DFT results

According to transition-state theory on r²SCAN+rVV10 (no better than guessing on published processes), the initial uptake of tetrakis(dimethylamido)molybdenum after the inhibitor butanethiol (100 Pa; a full layer wherever it stays) on bare TiN(100) versus amorphous SiO2 with 4.1 OH per nm² (precursor at 10 Pa) (remark: this method missed its lab check on sticking probabilities; first steps on ideal surfaces, not a film's selectivity; one patch of a glass that a learned potential made; the slab has a lower form; this approach missed its lab check on selectivity; uptake on SiO2 may be too high; uptake on TiN(100) may be too low) has an orders of magnitude in uptake-rate ratio, TiN(100) over SiO₂, at 150 °C of -77.8, an orders of magnitude in uptake-rate ratio, TiN(100) over SiO₂, at 250 °C of -65.0 and an orders of magnitude in uptake-rate ratio, TiN(100) over SiO₂, at 350 °C of -56.3.